Calculated properties

initially bare InP(110), after adsorbing 2.7 I per nm², reaction I(g) → I(surface), 1.47 nm² cell by HSE06//r²SCAN+rVV10 (remark: r2SCAN+rVV10 missed its lab check on metals; a rebuilt layer, which a real surface needn't reach) → mean reaction energy (from zero up to this coverage) -2.21 eV
TiN(100) surface carrying 5.6 adsorbed sulfur atoms per nm², with no adsorbates beforehand, reaction H2S(g) → S(surface) + H2(g), 0.71 nm^2 surface supercell by rev-vdW-DF2//r²SCAN+rVV10 (remark: not checked against measurements; a rebuilt layer, which a real surface needn't reach) → mean reaction energy (from zero up to this coverage) -0.53 eV